First-principles data

free-standing Hf0.5Zr0.5O2 slab (parent phase: monoclinic P21/c, orientation: (110), cation layers: 8), 38 Å² in-plane cell with alternate Hf and Zr layers, 3 O removed and 3 NH substituted at each of the two surfaces by r2SCAN on r2SCAN+rVV10 geometries (remark: not checked against measurements) -> surface energy (mean of both faces, relative to the crystal and free NH3 and H2O at 0 K) 3.01 J/m2, energy relative to the bulk monoclinic (P21/c) phase and free NH3 and H2O at 0 K 897.3 meV per cation, energy of the crystal that it was cut from relative to the bulk monoclinic (P21/c) phase 0.3 meV per cation, energy change from the bare film (per O replaced by NH, taking up NH3 and giving off H2O, negative if favorable) 1.140 eV
free-standing (011) slab of antipolar orthorhombic (Pbca) ZrO2 with 8 cation layers, 3 adsorbed H2O per face per 74 Å² surface unit cell, indices based on a 10.1 × 5.3 × 5.1 Å unit cell by PBEsol on r2SCAN+rVV10 geometries (remark: the same calculation in r2SCAN+rVV10 missed its lab check) -> surface energy (mean of both faces, relative to the crystal and free H2O at 0 K) 0.48 J/m2, energy change from the bare film (per H2O taken up, negative if favorable) -1.749 eV
free-standing (100) slab of polar orthorhombic (Pca21) HfO2 with 8 cation layers, polar axis ∥ c, double-sided H2O adsorption at 2 per 25 Å² per face by HSE06 on r2SCAN+rVV10 geometries (remark: the same calculation in r2SCAN+rVV10 missed its lab check) -> surface energy (mean of both faces, relative to the crystal and free H2O at 0 K) 0.02 J/m2, energy change from the bare film (per H2O taken up, negative if favorable) -1.194 eV